Computed values

| Crystal | System | Functional | Remark | log10 of the uptake rate ratio, surface-oxidized Mo versus SiO2, 250 °C | log10 of the uptake rate ratio, surface-oxidized Mo versus SiO2, 350 °C |
|---|---|---|---|---|---|
| amorphous MoO3 slab model of molybdenum native oxide with 4.1 OH/nm² compared to an amorphous SiO2 slab with 4.1 OH/nm² | initial uptake of bis(2,4-dimethylpentadienyl)ruthenium with no inhibitor, precursor at 10 Pa | transition-state theory on optB88-vdW//r²SCAN+rVV10 (no better than guessing on published processes) | r2SCAN+rVV10 missed its lab check on sticking probabilities; first steps on ideal surfaces, not a film's selectivity; one patch of a glass that a learned potential made; the slab has a lower form; this approach missed its lab check on selectivity; uptake on SiO2 is rough; uptake on oxidised Mo is rough | -2.2 | -2.8 |